Computed values

Compound, Case, Theory, Remark, Result
Ti(C2H5)(CH3)Cl2 adsorbed on Al-terminated Al3Ti(110), -, rev-vdW-DF2, -, Bader net charge Q_ads -1.74 e; ΔΦ_ads at an area of 1.4 nm² per adsorbate -0.12 eV; largest harmonic frequency of the adsorbed species 3001 cm-1
CH4 adsorbed on silicon (100)-(2×1) terminated with one F per dimer atom, "coverage 0.85 × 10¹⁴ cm⁻², molecular state", r2SCAN+rVV10, -, sum of the net atomic Bader charges over the adsorbate 0.02 e; shift in the local vacuum level above the surface upon adsorption -0.07 eV
SiH4 adsorbed on the fluorinated α-Al2O3(0001) surface with a bridging F density of 15.3 nm⁻², "coverage 0.73 × 10¹⁴ cm⁻², molecular state", r2SCAN+rVV10, -, sum of the net atomic Bader charges over the adsorbate 0.02 e; shift in the local vacuum level above the surface upon adsorption 0.01 eV
Ni(acac)2 adsorbed on Ni/Si-terminated NiSi(111) precovered with 1.3 acac per nm², "1.54 nm² cell, acac: acetylacetonate", rev-vdW-DF2, -, "Bader net charge Q_ads -2.65 e; work function change upon adsorption, ΔΦ -0.88 eV; largest harmonic frequency of the adsorbed species 3069 cm-1"
"Mo(CO)3 adsorbate on Mo3Si(110), Si-terminated", -, rev-vdW-DF2, -, Bader net charge Q_ads -0.07 e; ΔΦ_ads at an area of 1.35 nm² per adsorbate 0.49 eV; largest harmonic frequency of the adsorbed species 1975 cm-1
"Si(OEt)4 adsorbed on Si0.5Ge0.5(100)-(2×1), with one H on each dimer atom", "coverage 0.82 × 10¹⁴ cm⁻², molecular state", r2SCAN+rVV10, one random arrangement of the alloy, sum of the net atomic Bader charges over the adsorbate -0.03 e; shift in the local vacuum level above the surface upon adsorption -0.11 eV
CHCC on Mo(110), -, rev-vdW-DF2, -, Bader net charge Q_ads -1.76 e; ΔΦ_ads at an area of 1.12 nm² per adsorbate -0.09 eV; largest harmonic frequency of the adsorbed species 2984 cm-1
acetone adsorbed on bare Cu(111), "coverage 1.14 × 10¹⁴ cm⁻², molecular state", r2SCAN+rVV10, -, sum of the net atomic Bader charges over the adsorbate -0.01 e; adsorption-induced work function change -1.60 eV
Al/Ni-terminated NiAl(110) with adsorbed CH3N(C)CH3, -, rev-vdW-DF2, -, Bader net charge Q_ads -0.68 e; ΔΦ_ads at an area of 0.94 nm² per adsorbate -1.04 eV; largest harmonic frequency of the adsorbed species 3033 cm-1
"AlMe2Cl adsorbed on Ru(0001), with a quarter layer of O in hcp hollows (2×2)", "coverage 0.99 per nm², intact", r2SCAN+rVV10, -, sum of the net atomic Bader charges over the adsorbate 0.20 e; adsorption-induced work function change 0.00 eV
ClF3 adsorbed on bare monoclinic ZrO2(-111), "coverage 0.75 per nm², intact", r2SCAN+rVV10, "at best metastable, as a reacted form is lower in r2SCAN+rVV10", sum of the net atomic Bader charges over the adsorbate -0.42 e; shift in the local vacuum level above the surface upon adsorption 0.62 eV
CH3CH2O adsorbed on Rh(111) precovered with 9.9 CO per nm², 1.01 nm² cell, rev-vdW-DF2, -, "Bader net charge Q_ads -0.27 e; work function change upon adsorption, ΔΦ -0.69 eV; largest harmonic frequency of the adsorbed species 3071 cm-1"